Calculated properties

r2SCAN molecular dynamics run on bare W(110), one impact of a neutral 25 eV H atom, incident along the normal, aimed at a point 0.1 Å from the highest W atom, on a line that passes 0.10 Å from W at the top and 1.48 Å from W 2.1 Å below the top, slab at 0 K, depths below the host's highest atom, negative above it (remark: one trajectory, not a mean; leaves out the loss to the electrons, which may be larger) finished: projectile depth at 0.1 fs = -2.86 Å, projectile depth at 1 fs = -2.23 Å, projectile depth at 1.9 fs = -1.60 Å, projectile depth at 2.8 fs = -0.98 Å, projectile depth at 3.4 fs = -0.80 Å, projectile depth at 4.4 fs = -1.19 Å
r2SCAN molecular dynamics run on Cl-passivated 2×1 Si(100) surface with each dimer atom capped by a single Cl, one impact of a neutral 25 eV Ar atom, incident along the normal, aimed at a point 0.1 Å from the middle of the widest gap between the top atoms, on a line that passes 1.90 Å from Si 1.2 Å below the top and 0.15 Å from Si 2.5 Å below the top, slab at 0 K, depths below the host's highest atom, negative above it (remark: the slab is thin for this impact; one trajectory, not a mean) finished: projectile depth at 556 fs = 3.19 Å
r2SCAN molecular dynamics run on bare Pt(111), one impact of a neutral 6.8 eV Xe atom, incident at 30° from the normal, on a line that passes 1.27 Å from Pt at the top and 1.59 Å from Pt at the top, slab at 0 K, depths below the host's highest atom, negative above it (remark: one trajectory, not a mean) finished: projectile depth at 120.9 fs = -1.70 Å, projectile depth at 156.9 fs = -1.96 Å, projectile depth at 192.9 fs = -2.43 Å, projectile depth at 228.9 fs = -2.95 Å, projectile depth at 300.9 fs = -3.99 Å, projectile depth at 336.9 fs = -4.50 Å
r2SCAN molecular dynamics run on graphite(0001), one impact of a neutral 14 eV Ar atom, incident at 60° from the normal, on a line that passes 1.79 Å from C at the top and 1.37 Å from C at the top, slab at 0 K, depths below the host's highest atom, negative above it (remark: one trajectory, not a mean) finished: projectile depth at 1.3 fs = -3.40 Å, projectile depth at 9.2 fs = -3.07 Å, projectile depth at 17.1 fs = -2.75 Å, projectile depth at 25.1 fs = -2.44 Å, projectile depth at 33.3 fs = -2.17 Å, projectile depth at 42 fs = -1.97 Å